| Formula | System | Method | Remark | Result |
|---|---|---|---|---|
| Si–N bond cleavage by F⁻ in the silicon nitride cluster model Si(OH)₃-NHSiH₃ in aqueous solution | 1 further explicit water, etchant at 1 mol/L, associative path | ωB97M-V/C-PCM//B3LYP-D4 | this method missed its lab check; the change with temperature is unreliable; with so few waters the separated reactants lie too high, so the etchant seems too reactive; ωB97M-V's Si-N barriers are far below those from measured etch rates | log10 of the pseudo-first-order Eyring rate constant per bond in s⁻¹ at 80 °C and 1 mol/L etchant 4.1 |
| the aqueous cleavage of the Ge-Sn bond of GeH3-SnH3 (a cluster model of GeSn) by HF | 3 further explicit waters, etchant at 1 mol/L, direct path with no adduct | DLPNO-CCSD(T)/CBS//B3LYP-D4 plus ωB97M-V/SMD solvation | this method missed its lab check; the change with temperature is unreliable | log10 of the pseudo-first-order Eyring rate constant per bond in s⁻¹ at 80 °C and 1 mol/L etchant -11.9 |
| aqueous cleavage of the Si-Si bond of Si(AsH2)(SiH3)(OH)-SiH3 (a cluster model of silicon with arsenic) by OH⁻ | 3 extra explicit H2O, [etchant] = 1 M, associative pathway | r2SCAN-D4/SMD//B3LYP-D4 | this method missed its lab check; the change with temperature is unreliable | log10 of the pseudo-first-order Eyring rate constant per bond in s⁻¹ at 80 °C and 1 mol/L etchant 4.2 |
| aqueous Si-Ge scission with HF as the etching species (SiH₂(OH)-Ge(GeH₃)₃ cluster for SiGe) | 3 extra explicit H2O, [etchant] = 1 M, associative pathway | PBE0-D3(BJ)/SMD//B3LYP-D4 | this method missed its lab check; the change with temperature is unreliable; ωB97M-V's barriers for Ge and SiGe are far above those from measured etch rates | log10 of the pseudo-first-order Eyring rate constant per bond in s⁻¹ at 80 °C and 1 mol/L etchant 3.0 |
| combined attack of HF and H₃O⁺ on a Si(OSiH₃)₂(OH)-OH cluster representing SiO₂ with Si–O bond rupture in aqueous medium | 1 M pre-complexed etchant, +3 explicit H2O, associative route | r2SCAN-D4/SMD//B3LYP-D4 | this method missed its lab check; the change with temperature is unreliable | log10 of the Eyring rate constant per bond (s⁻¹) at 80 °C and 1 M preassociated etchant 1.5 |
| aqueous Ta-O scission with H₃PO₄ as the etching species (TaO(OH)₂-OTaO(OH)₂ cluster for Ta₂O₅) | 3 additional explicit H₂O, etchant at 1 mol L⁻¹, path starting with binding of the new group at the metal center | ωB97M-V/C-PCM//B3LYP-D4 | this method missed its lab check; the change with temperature is unreliable; the metal has fewer neighbors than in many solids, so may react far more easily than its film; the metal may hold too few waters; ωB97M-V's barriers on metals are below measured ones; forms with a further bridge, which can be much lower, were left out | log10 of the pseudo-first-order Eyring rate constant per bond in s⁻¹ at 80 °C and 1 mol/L etchant 1.0; log10 of the pseudo-first-order Eyring rate constant per bond in s⁻¹ at 160 °C and 1 mol/L etchant 3.1 |
| wet-chemical oxidation by aqueous H₂O₂ of the Si-Si bond of Si(OH)F-Si on a Si(100)-like edge of a 10-atom Si cage cluster passivated with H | 3 more waters included explicitly, 1 mol dm⁻³ etchant, oxidation proceeds stepwise | r2SCAN-D4/SMD//B3LYP-D4 | this method missed its lab check; the change with temperature is unreliable | log10 of the pseudo-first-order Eyring rate constant per bond in s⁻¹ at 80 °C and 1 mol/L etchant 5.9 |
| the aqueous cleavage of the Si-N bond of Si(NHSiH3)2F-NHSiH3 (a cluster model of silicon nitride) by NH2O⁻ | 3 further explicit waters, etchant at 1 mol/L, associative path | ωB97M-V/C-PCM//B3LYP-D4 | this method missed its lab check; the change with temperature is unreliable; ωB97M-V's Si-N barriers are far below those from measured etch rates | log10 of the pseudo-first-order Eyring rate constant per bond in s⁻¹ at 80 °C and 1 mol/L etchant 4.2 |
| splitting of the germanium–hydrogen bond of GeH₂(SiH₃)–H (a cluster mimicking SiGe) by HF dissolved in water | direct mechanism with no adduct intermediate, 3 additional explicit waters, etchant concentration 1 mol/L | PBE0-D3(BJ)/SMD//B3LYP-D4 | this method missed its lab check; the change with temperature is unreliable; ωB97M-V's barriers for Ge and SiGe are far above those from measured etch rates | log10 of the pseudo-first-order Eyring rate constant per bond in s⁻¹ at 80 °C and 1 mol/L etchant -9.4 |
| wet-etch step in which aqueous F⁻ breaks the Sn-O bond of the SnO₂ cluster model Sn(OH)₃-OSn(OH)₃ | 6 additional explicit H₂O, etchant at 1 mol L⁻¹, path starting with binding of the new group at the metal center | r2SCAN-D4/SMD//B3LYP-D4 | this method missed its lab check; the change with temperature is unreliable; rough, as its top isn't a saddle; a lower path may exist; the metal has fewer neighbors than in many solids, so may react far more easily than its film; the metal may hold too few waters; ωB97M-V's barriers on metals are below measured ones; forms with a further bridge, which can be much lower, were left out | log10 of the pseudo-first-order Eyring rate constant per bond in s⁻¹ at 80 °C and 1 mol/L etchant 0.2 |
| Ge–H bond scission by HF₂⁻(aq) in the GeH(GeH₃)₂-H cluster model of germanium | direct mechanism with no adduct intermediate, 2 additional explicit waters, etchant concentration 1 mol/L | PBE0-D3(BJ)/SMD//B3LYP-D4 | this method missed its lab check; the change with temperature is unreliable; ωB97M-V's barriers for Ge and SiGe are far above those from measured etch rates | log10 of the pseudo-first-order Eyring rate constant per bond in s⁻¹ at 80 °C and 1 mol/L etchant -7.9 |
| hydrolytic cleavage of the yttrium–oxygen bond of the Y₂O₃ model compound Y(OH)₂(H₂O)-OY(OH)₂(H₂O) by H₃O⁺ in aqueous acid | explicit solvation by 3 extra waters, 1 molar etchant, hydrolytic mechanism | PBE0-D3(BJ)/SMD//B3LYP-D4 | this method missed its lab check; the change with temperature is unreliable; the metal has fewer neighbors than in many solids, so may react far more easily than its film; the metal may hold too few waters; ωB97M-V's barriers on metals are below measured ones; forms with a further bridge, which can be much lower, were left out | log10 of the pseudo-first-order Eyring rate constant per bond in s⁻¹ at 80 °C and 1 mol/L etchant 5.5; log10 of the pseudo-first-order Eyring rate constant per bond in s⁻¹ at 160 °C and 1 mol/L etchant 6.5 |